* Ni8As6BiSb in Fmm2: DFT (PBE) density of states within about 0.4 eV of the Fermi level 0.608 states/eV per atom
* HfNb$_2$C$_3$ in C2/m, ordered, space group C2/m, 44% unlike pairs: DFT (PBE) density of states within about 0.4 eV of the Fermi level 0.323 states/eV per atom